Ti(N(CH3)2)2Cl2 adsorbed on Al-terminated γ-TiAl(110) precovered with 6.6 H per nm² (surface cell area 1.37 nm²) was studied in rev-vdW-DF2 (remark: the layer rearranges into a lower form than its reference), where its titanium–chlorine bond length in the adsorbate equals 2.42 Å.